First-principles data

At the DFT (PBEsol) level, CuGeNO [Pmc21, No. 26] shows a calculated VBM–CBM gap of 0.75 eV. According to hybrid DFT (HSE06), a film with its surfaces parallel to the (100) planes of BIr (around 8 Å in thickness) has a calculated VBM–CBM gap of 0.00 eV. At the hybrid DFT (HSE06) level, a (100) slab of CuOSeY [P4/nmm, No. 129] (3.8 Å slab) shows a calculated VBM–CBM gap of 1.99 eV. Measurements on bulk CuOSeY (tetragonal, P4/nmm) find an optical gap of 2.58 eV (powder, direct, diffuse reflection). According to DFT (r2SCAN), the (11-20) surface of Ti4SnC2Se [P-6m2] (4.8 Å film) has a calculated VBM–CBM gap of 0.00 eV. According to hybrid DFT (HSE06), CdPb2Se3 [P-3m1, No. 164] has a calculated VBM–CBM gap of 0.95 eV. At the hybrid DFT (HSE06) level, Y5FeTe4 [I4/m] shows a calculated VBM–CBM gap of 0.00 eV. According to hybrid DFT (HSE06), a film with its surfaces parallel to the (11-20) planes of BaF6Ni (around 11 Å in thickness) has a calculated VBM–CBM gap of 3.69 eV. At the DFT (r2SCAN) level, Ag2Cs2Te4Ti [P2, No. 3] shows a calculated VBM–CBM gap of 1.15 eV. According to DFT-LDA, a (100) slab of AuCl2K [C2/m, No. 12] (16.3 Å slab) has a calculated VBM–CBM gap of 3.41 eV. At the WC level, the (001) surface of Ir2Ni [I4/mmm] (21.6 Å film) shows a calculated VBM–CBM gap of 0.00 eV. At the HISS+SOC level, a (10-11) slab of C8La [P6/mmm, No. 191] (6.3 Å slab) shows a calculated VBM–CBM gap of 0.00 eV. At the hybrid DFT (HSE06) level, a film with its surfaces parallel to the (11-20) planes of GaGeMg4Pt2 (thickness: approx. 11 Å, indexing: ordered cell) shows a calculated VBM–CBM gap of 0.00 eV. At the optPBE-vdW level, Ge2Sc [P21/m, No. 11] shows a calculated VBM–CBM gap of 0.00 eV. Experimentally, Ge2Sc (ZrSi2 type) has a band gap of 0 eV (a metal, no gap). According to HSEsol, Mg5Ta4 [I4/mmm, No. 139] has a calculated VBM–CBM gap of 0.00 eV. At the hybrid DFT (HSE06) level, a (010) slab of AlFe2Pt3 [Cmmm, No. 65] (5.8 Å slab) shows a calculated VBM–CBM gap of 0.00 eV. According to HSE12s, a film with its surfaces parallel to the (11-20) planes of BaLa3 (about 11 Å thick, with europium in place of the outermost barium) has a calculated VBM–CBM gap of 0.00 eV.